| Formula | Symmetry | System | Functional | Remark | Electron affinity (EA) [eV] |
|---|---|---|---|---|---|
| CsTl4I5 | Immm | (010) surface, 10.6 Å film | GAM | - | 2.45 |
| In5GaTeSe5 | - | two-dimensional (2D) nanosheet | BEEF-vdW | doubtful | 4.58 |
| Sb2AsS2 | C2/m | two-dimensional (2D) nanosheet, 3-layer slab | SCAN+rVV10 | - | 3.82 |
| HfS2Br2 | - | Te substituting for S (TeS) (site 2 of 2) in a sheet, 1 in every 12 substituted | PBEsol | - | 4.30 |